Simulation summary

Task: estimate the r2SCAN meta-GGA result for Mo₂V₅Nb in I4/mmm.
Answer: density of electronic states g(E) within roughly 0.4 eV on either side of the Fermi level 1.296 states/eV per atom

Q: What does DFT (PBEsol) give for Ga₂Zr₈BC in P422?
A: The density of electronic states g(E) within roughly 0.4 eV on either side of the Fermi level is 0.980 states/eV per atom and the energy relative to the composition-weighted average of Zr₄GaB and Zr₄GaC in their P4/mcc forms is 2.147 meV per atom.

Task: estimate the SG4 result for cobalt substituting for ruthenium (Co_Ru) (site 5 of 7) in NiRh₂Ru₇ in P3m1 (dopant: Co, 3.57%).
Answer: density of electronic states g(E) within roughly 0.4 eV on either side of the Fermi level 1.045 states/eV per atom

Task: estimate the revTPSS result for Au₇PdCu in P312.
Answer: density of electronic states g(E) within roughly 0.4 eV on either side of the Fermi level 0.321 states/eV per atom

Q: What does r2SCAN meta-GGA give for Ga₃Y₄Mg in P4/mmm?
A: The density of electronic states g(E) within roughly 0.4 eV on either side of the Fermi level is 0.511 states/eV per atom.

Task: estimate the HSE06 hybrid DFT result for a neutral native aluminum interstitial (Alᵢ) in Al₃NiSr₃Ge₂ in P31m (27-site supercell).
Answer: density of electronic states g(E) within roughly 0.4 eV on either side of the Fermi level 0.195 states/eV per atom

Q: What does r2SCAN+rVV10 give for silver substituting for copper (Ag_Cu) in CuNi₃O in Pm-3m (substituted fraction x = 1/8)?
A: The density of electronic states g(E) within roughly 0.4 eV on either side of the Fermi level is 1.013 states/eV per atom.

Task: estimate the vdW-DF3-opt2 result for Hf6VC7 in C2/m.
Answer: density of electronic states g(E) within roughly 0.4 eV on either side of the Fermi level 0.239 states/eV per atom

Task: estimate the HSE06 hybrid DFT result for Fe2B3 in P63/mmc.
Answer: density of electronic states g(E) within roughly 0.4 eV on either side of the Fermi level 0.226 states/eV per atom

Task: estimate the HSE12 result for Rh₂Mg in P6₃/mmc.
Answer: density of electronic states g(E) within roughly 0.4 eV on either side of the Fermi level 0.429 states/eV per atom

Q: What does HSE06 hybrid DFT give for Fe3Co3NiPt in C2/m (remark: doubtful: it relaxed to a cell whose proportions differ from the given one's by over 8%)?
A: The density of electronic states g(E) within roughly 0.4 eV on either side of the Fermi level is 0.257 states/eV per atom, the DOS spin polarization near EF is -23.74 %, the G_VRH is 55.42 GPa, the modulus of elasticity (Hill average) is 148.6 GPa, the highest spin magnetic moment among all atomic sites is 3.431 μ_B and the Poisson's ratio from the Hill-averaged bulk and shear moduli is 0.341.

Task: estimate the r2SCAN meta-GGA result for Sc₅Si₂As in Fmmm.
Answer: density of electronic states g(E) within roughly 0.4 eV on either side of the Fermi level 1.093 states/eV per atom

Task: estimate the r2SCAN+SOC result for Mg4AuCu in I422.
Answer: density of electronic states g(E) within roughly 0.4 eV on either side of the Fermi level 0.333 states/eV per atom

Task: estimate the WC result for cadmium substituting for copper (Cd_Cu) (site 2 of 5) in Cu₅Ag₄Co₃ in P3m1 (dopant: Cd, 20%).
Answer: density of electronic states g(E) within roughly 0.4 eV on either side of the Fermi level 0.597 states/eV per atom, DOS spin polarization near EF -48.98 % and highest spin magnetic moment among all atomic sites 1.717 μ_B

Task: estimate the r2SCAN meta-GGA result for Cr5S8 in C2/m (remark: not the ground state; doubtful: the cells may be in different spin or electronic states, so their differences needn't come from the stated change).
Answer: density of electronic states g(E) within roughly 0.4 eV on either side of the Fermi level 0.311 states/eV per atom and DOS spin polarization near EF 44.99 %

Task: estimate the DFT (PBEsol) result for indium substituting for aluminum (In_Al) in Al₂Zn₂Y in I4/mmm (substituted fraction x = 1/10).
Answer: density of electronic states g(E) within roughly 0.4 eV on either side of the Fermi level 0.276 states/eV per atom